Computed values

the second intermediate in the aqueous cleavage of the Si-N bond of Si(NH2)(OH)2-N(SiH3)2 (a cluster model of silicon nitride) by OH⁻ with N(CH3)4⁺ (3 further explicit waters, etchant at 1 mol/L, its parts already together, associative path; at this point: adduct) was studied in ωB97M-V/SMD//B3LYP-D4, where its WBI(Si–N_leaving) equals 0.59, its IAO charge on the central Si atom equals 1.79 e and its IAO partial charge of the leaving nitrogen atom equals -1.32 e. a free-standing (0001) film of 7 cation layers cut from wurtzite (P63mc) ZnO (2×2 cell, with 2 × (OH⁻ added on the positive face and H⁺ added on the negative face), doped with 1 In for Zn and 1 N for O per 36 Å² cell, dopants in the outermost cation layer at the polarization's negative face) was studied in LDA on r2SCAN+rVV10 geometries (remark: not checked against measurements; sensitive to the arrangement of H), where its ΔE$_{vac}$(doped) − ΔE$_{vac}$(undoped) with ΔE$_{vac}$ taken as positive minus negative polar face equals -0.35 eV. Within DD-PBE0 on HSE06 geometries, N on O's site next to S on O's site in alpha-quartz SiO2 [P3221] (charge 0, spin 1/2, about C1 symmetry, nucleus: Si with 3 O at 1.61 to 1.62 Å and 1 N at 1.69 Å, 1.69 Å from the atom with the most spin) (remark: the isotropic part lacks core polarization) is found to have an isotropic HFCC of ²⁹Si of 40.4 MHz and an anisotropic part b of the silicon-29 hyperfine interaction (where A∥ = a + 2b) of -0.84 MHz. Within r2SCAN+rVV10, a free-standing (100) film of 6 cation layers cut from polar orthorhombic (Pca21) ZrO2 (polar axis c, 1×2 cell, bare, doped with 2 N for O and 1 O vacancy per 51 Å² cell, dopants in the outermost cation layer) (remark: not checked against measurements; the doped film is only metastable) is found to have an average change in bond vectors upon doping, cation layer 1 counted from the surface near the dopants of 0.51 Å, an average change in bond vectors upon doping, cation layer 2 counted from the surface near the dopants of 0.17 Å, an average change in bond vectors upon doping, cation layer 3 counted from the surface near the dopants of 0.04 Å, an average change in bond vectors upon doping, cation layer 4 counted from the surface near the dopants of 0.01 Å, an average change in bond vectors upon doping, cation layer 5 counted from the surface near the dopants of 0.00 Å and an average change in bond vectors upon doping, cation layer 6 counted from the surface near the dopants of 0.00 Å.